Simulation summary

an extra Ni atom in amorphous Si3N4, charge 0, mean over cells' lowest sites by r²SCAN (remark: this method missed its lab check; a learned potential made the glass; the guest binds to a flaw of the glass in some cells) -> distance from Ni to its nearest atom 1.95 Å
the reaction RhF6* → RhF5* + F* on Rh(111) by r2SCAN+rVV10//rev-vdW-DF2 (remark: the same calculation in rev-vdW-DF2 missed its lab check; the energy of spin polarization is rev-vdW-DF2's; the slab's lower magnetic state isn't used) -> activation barrier from the adsorbed reactant 0.07 eV
Ge(100)-(2×1) surface made up of H–Ge–Ge–OH dimers with all OH groups on one side of the row, band of the O-H stretch of OH bonded to Ge and Hf (one mode per cell) at the reacting site after the step O-H* + HfCl4 → O-HfCl3* + HCl, 1.3 nm² surface cell by PBEsol (remark: the product may have lower forms) -> harmonic wavenumber 3463 cm-1
monolayer MoSe2, etch step Cl2(g) → Cl (held as an anion, near the surface but with no covalent bond to it) + Cl (on 1 Se) (Cl2 breaking its Cl-Cl bond), 1.51 nm² supercell by rev-vdW-DF2//r2SCAN+rVV10 (remark: not checked against measurements) -> adsorption energy before reaction (negative if bound) -0.31 eV, reaction energy (from the separated reactants to the product) 0.40 eV
amorphous SiO2 with 4.1 OH per nm², band of the Si-O stretch of OH bonded to Si (mixed with the motion of the slab's own bonds; the lower in wavenumber of 2 such; one mode per cell) at the reacting site before the step O-H* + SiHCl3 → O-SiHCl2* + HCl, 1.5 nm² cell by rev-vdW-DF2 (remark: one small patch, and a learned potential made the glass) -> mean length of the stretching bonds 1.649 Å
hydroxylated α-Al2O3(0001), with 15.3 bridging OH per nm², S atom (in CH3O3S, which has no bond to the surface; bonded to 3 O and C; accepting an H bond from O) of reacted MeSO3H (split into CH3O3S (with no bond to the surface) and H (on O)), coverage 0.73 per nm² by HSE06 ΔSCF on r2SCAN+rVV10 geometries (remark: its lab check passed, but had no case like this; other products may be lower) -> core-level S 2p3/2 binding energy (from the vacuum level of the adsorbate-free surface, calibrated to one measured line) 172.53 eV
missing O atom with 2 H atoms added, near the boundary of amorphous Al2O3 on amorphous InGaZn4O7, a-InGaZn4O7 side of interface 1, d = 2.2 Å by r²SCAN (remark: one site in one model; the passivant doesn't stay bonded at the defect; this method missed its lab check) -> O-H bond length (charge state +4) 0.984 Å, harmonic O-H stretch wavenumber (charge state +4) 3381 cm-1, anharmonic O-H stretch wavenumber (charge state +4) 3114 cm-1, harmonic O-D stretch wavenumber (charge state +4) 2462 cm-1, anharmonic O-D stretch wavenumber (charge state +4) 2320 cm-1
clean C54-TiSi2(001), full inhibitor layer of acetylacetone (enol) (bound by Hacac → C5H7O2* + H*), supercell area 1.57 nm², surface density 2.6 molecules per nm² by optB88-vdW//r2SCAN+rVV10 (remark: r2SCAN+rVV10 missed its lab check on layers' densities and losses; the slab has a lower form) -> mean reaction energy per molecule -2.97 eV, reaction energy of putting back the most weakly held molecule -2.97 eV